DFT results

Crystal & Space group & Functional & TiFe2In–TiFe2Ga mixing energy (Fm-3m endmembers as reference) [meV/atom] & VRH Poisson's ratio & Isotropic aggregate VP [km/s] & Polycrystalline transverse sound velocity [km/s] & Debye temperature ΘD from the average sound velocity [K] \\
\hline
Ti-Fe-In-Ga compound Ti3Fe6InGa2 & Immm & GGA-PBEsol & 9.457 & 0.280 & 6.452 & 3.569 & 511.3 \\